Calculations on Y$_2$MoTe$_3$O$_{12}$ (No. 62) with r2SCAN+rVV10, averaged at 300 K yield a mean hole mass of 3.28 mₑ.
Calculations on cation-ordered wurtzite Zn$_3$WN$_4$ with r2SCAN, without spin-orbit coupling, averaged at 300 K, over all directions yield a mean hole mass of 1.55 mₑ.
Calculations on Hg$_3$SbI$_2$Cl (No. 6) with r2SCAN+rVV10, without spin-orbit coupling, averaged at 300 K yield a mean hole mass of 0.20 mₑ.
With r2SCAN, without spin-orbit coupling, averaged at 300 K, over all directions, we obtain for B20 RuGe (No. 198) a mean hole mass of 1.966 mₑ.
With r2SCAN+rVV10, without spin-orbit coupling, averaged at 300 K, over all directions, we obtain for Ag$_2$CdSnSeS$_3$ (No. 8) a mean hole mass of 0.72 mₑ.
With r2SCAN, without spin-orbit coupling, averaged at 300 K, over all directions, we obtain for CuGa$_3$P$_2$Se$_2$ (No. 115) a mean hole mass of 0.69 mₑ.
With r2SCAN, averaged at 300 K, over all directions, we obtain for Ca$_2$V$_2$O$_7$ (calcium pyrovanadate) (No. 2) a mean hole mass of 8.08 mₑ.
Calculations on SnGe$_2$O$_6$ (No. 136) with r2SCAN+rVV10, averaged at 300 K yield a mean hole mass of 1.48 mₑ.
With r2SCAN+rVV10, without spin-orbit coupling, averaged at 300 K, over all directions, we obtain for KScS$_2$ (No. 166) a mean hole mass of 0.73 mₑ.
With r2SCAN, without spin-orbit coupling, averaged at 300 K, over all directions, we obtain for Cs$_5$Te$_3$ (No. 87) a mean hole mass of 6.478 mₑ.
Calculations on In$_4$Se$_3$ (tetraindium triselenide) (No. 58) with r2SCAN+rVV10, without spin-orbit coupling, averaged at 300 K, over all directions yield a mean hole mass of 0.26 mₑ.
With r2SCAN+rVV10, averaged at 300 K, we obtain for Mg(ClO$_4$)$_2$ (anhydrous magnesium perchlorate) (No. 14) a mean hole mass of 5.70 mₑ.